Calculated properties

[PET-OMat-S (machine-learned potential)] Pb3SeTe2 (space group P-6m2): E_form = -0.42 eV per atom
[PBE] PbAl2ZrO6 (space group R32): cell parameter a = 5.344 Å, c-axis length = 13.06 Å, crystal density = 6.912 g/cc, average nearest-neighbor distance ⟨d_NN⟩ = 1.991 Å